{"compound": "Ir2PtCoSi4", "space_group": "Pm", "method": "SevenNet-l3i5 (machine-learned potential)", "remark": "without LO-TO splitting", "maximum zone-center phonon frequency (no LO-TO splitting) [1/cm]": 414}
{"compound": "monoclinic GeCSe4", "space_group": "#9", "system": "+3.38% [100]/[010] shear strain", "method": "PBE", "total energy per atom referenced to zero strain [meV per atom]": 1.353, "shear component of the stress tensor [GPa]": 0.463}
{"compound": "monoclinic Hf2TiMoO8", "space_group": "#8", "method": "PBE", "remark": "doubtful: a missing or small moment may come from starting with too little spin, or none", "D(E) averaged from about 0.4 eV below to about 0.4 eV above E_F [states/eV per atom]": 0.444}
{"compound": "trigonal CrNi4Tl", "space_group": "#156", "method": "PBE", "max. atomic spin moment m_s [Bohr magnetons]": 3.220}
{"compound": "monoclinic HfTiIr2Si4", "space_group": "#6", "method": "PET-MAD-S 1.6 (machine-learned potential)", "Voigt–Reuss–Hill shear modulus [GPa]": 43.82, "isotropic Young's modulus in the Voigt–Reuss–Hill (VRH) scheme [GPa]": 117.9}
{"compound": "zinc-blende magnesium selenide", "space_group": "#216", "method": "HSE06+D3(BJ)", "calculated band-gap energy [eV]": 3.7, "experiment": "band gap = 4.0 eV (zincblende)"}
{"compound": "tetragonal zinc(II) chloride", "space_group": "#137", "method": "HSE06@PBE", "calculated band-gap energy [eV]": 5.2}
{"compound": "TiSi3O8", "space_group": "R3m", "system": "-3% uniaxial strain along [1-100]", "method": "PBEsol", "remark": "doubtful", "average electron effective mass [mₑ]": 5.57}
{"compound": "monoclinic MgGeO2", "space_group": "#6", "method": "rev-vdW-DF2", "E_f [eV per atom]": -1.9}
{"compound": "ZrTi2O6", "space_group": "C2", "system": "+1.5% biaxial strain in the (100) plane", "method": "LDA", "average electron effective mass [mₑ]": 1.12}
{"compound": "orthorhombic Ca3AsSb", "space_group": "#25", "method": "PBE", "Debye temperature from elastic constants [K]": 189.8}
{"compound": "orthorhombic LiNb2O5", "space_group": "#65", "method": "optB88-vdW", "D(E) averaged from about 0.2 eV below to about 0.2 eV above E_F [states/eV per atom]": 0.207}